First-principles data

r²SCAN run on MgNi4Al3 (#123) (remark: metallic, and in good metals electrons carry most of the heat) finished: bulk modulus divided by modulus of rigidity = 2.01, longitudinal acoustic velocity = 6.42 km s⁻¹, S-wave velocity V_S = 3.51 km s⁻¹, average sound velocity = 3.92 km s⁻¹, T_D = 505 K, minimal lattice thermal conductivity (k_min) = 1.4 W m-1 K-1
r²SCAN run on LiAl(CN2)2 (#60) finished: bulk modulus divided by modulus of rigidity = 2.20, longitudinal acoustic velocity = 8.41 km s⁻¹, S-wave velocity V_S = 4.47 km s⁻¹, average sound velocity = 5.00 km s⁻¹, T_D = 694 K, minimal lattice thermal conductivity (k_min) = 2.1 W m-1 K-1
r²SCAN run on La2RhPd3In2 (#156) (remark: metallic, and in good metals electrons carry most of the heat) finished: bulk modulus divided by modulus of rigidity = 2.97, longitudinal acoustic velocity = 3.79 km s⁻¹, S-wave velocity V_S = 1.83 km s⁻¹, average sound velocity = 2.05 km s⁻¹, T_D = 219 K, minimal lattice thermal conductivity (k_min) = 0.53 W m-1 K-1
r²SCAN run on Sr4TiN4 (#2) finished: bulk modulus divided by modulus of rigidity = 2.27, longitudinal acoustic velocity = 5.24 km s⁻¹, S-wave velocity V_S = 2.76 km s⁻¹, average sound velocity = 3.09 km s⁻¹, T_D = 348 K, minimal lattice thermal conductivity (k_min) = 0.86 W m-1 K-1
r²SCAN run on MoMnAs (F-43m) finished: bulk modulus divided by modulus of rigidity = 2.35, longitudinal acoustic velocity = 6.36 km s⁻¹, S-wave velocity V_S = 3.32 km s⁻¹, average sound velocity = 3.71 km s⁻¹, T_D = 451 K, minimal lattice thermal conductivity (k_min) = 1.2 W m-1 K-1
r²SCAN run on Rb2Li14Pb3O14 (#71) finished: bulk modulus divided by modulus of rigidity = 1.76, longitudinal acoustic velocity = 5.32 km s⁻¹, S-wave velocity V_S = 3.03 km s⁻¹, average sound velocity = 3.36 km s⁻¹, T_D = 447 K, minimal lattice thermal conductivity (k_min) = 1.3 W m-1 K-1
r²SCAN run on CaMgPt (#62) (remark: metallic, and in good metals electrons carry most of the heat) finished: bulk modulus divided by modulus of rigidity = 2.27, longitudinal acoustic velocity = 4.03 km s⁻¹, S-wave velocity V_S = 2.12 km s⁻¹, average sound velocity = 2.37 km s⁻¹, T_D = 253 K, minimal lattice thermal conductivity (k_min) = 0.59 W m-1 K-1
r²SCAN run on Ag2NiVS4 (P-42m) finished: bulk modulus divided by modulus of rigidity = 2.49, longitudinal acoustic velocity = 3.50 km s⁻¹, S-wave velocity V_S = 1.79 km s⁻¹, average sound velocity = 2.01 km s⁻¹, T_D = 208 K, minimal lattice thermal conductivity (k_min) = 0.48 W m-1 K-1
r²SCAN run on ErMn6Ge6 (#191) (remark: metallic, and in good metals electrons carry most of the heat) finished: bulk modulus divided by modulus of rigidity = 1.38, longitudinal acoustic velocity = 5.67 km s⁻¹, S-wave velocity V_S = 3.44 km s⁻¹, average sound velocity = 3.80 km s⁻¹, T_D = 465 K, minimal lattice thermal conductivity (k_min) = 1.2 W m-1 K-1
r²SCAN run on BaFe2In9 (#191) (remark: metallic, and in good metals electrons carry most of the heat) finished: bulk modulus divided by modulus of rigidity = 1.80, longitudinal acoustic velocity = 3.40 km s⁻¹, S-wave velocity V_S = 1.92 km s⁻¹, average sound velocity = 2.14 km s⁻¹, T_D = 219 K, minimal lattice thermal conductivity (k_min) = 0.48 W m-1 K-1
r²SCAN run on Pb2(PO4)I (#14) finished: bulk modulus divided by modulus of rigidity = 1.85, longitudinal acoustic velocity = 2.73 km s⁻¹, S-wave velocity V_S = 1.53 km s⁻¹, average sound velocity = 1.70 km s⁻¹, T_D = 186 K, minimal lattice thermal conductivity (k_min) = 0.43 W m-1 K-1
r²SCAN run on Ni2CuAuZn4 (#166) (remark: metallic, and in good metals electrons carry most of the heat) finished: bulk modulus divided by modulus of rigidity = 4.87, longitudinal acoustic velocity = 4.32 km s⁻¹, S-wave velocity V_S = 1.73 km s⁻¹, average sound velocity = 1.96 km s⁻¹, T_D = 250 K, minimal lattice thermal conductivity (k_min) = 0.79 W m-1 K-1
r²SCAN run on HfNbSnB (P-3m1) (remark: metallic, and in good metals electrons carry most of the heat) finished: bulk modulus divided by modulus of rigidity = 1.65, longitudinal acoustic velocity = 4.99 km s⁻¹, S-wave velocity V_S = 2.89 km s⁻¹, average sound velocity = 3.21 km s⁻¹, T_D = 368 K, minimal lattice thermal conductivity (k_min) = 0.89 W m-1 K-1
r2SCAN+rVV10 run on SnGe6Se8 (#148) finished: bulk modulus divided by modulus of rigidity = 1.78, longitudinal acoustic velocity = 3.04 km s⁻¹, S-wave velocity V_S = 1.72 km s⁻¹, average sound velocity = 1.92 km s⁻¹, T_D = 193 K, minimal lattice thermal conductivity (k_min) = 0.41 W m-1 K-1
r2SCAN+rVV10 run on MgCr2Te4 (#227) finished: bulk modulus divided by modulus of rigidity = 2.49, longitudinal acoustic velocity = 3.92 km s⁻¹, S-wave velocity V_S = 2.00 km s⁻¹, average sound velocity = 2.24 km s⁻¹, T_D = 221 K, minimal lattice thermal conductivity (k_min) = 0.48 W m-1 K-1
r²SCAN run on RbY(SeO3)2 (#62) finished: bulk modulus divided by modulus of rigidity = 1.73, longitudinal acoustic velocity = 3.55 km s⁻¹, S-wave velocity V_S = 2.03 km s⁻¹, average sound velocity = 2.25 km s⁻¹, T_D = 258 K, minimal lattice thermal conductivity (k_min) = 0.63 W m-1 K-1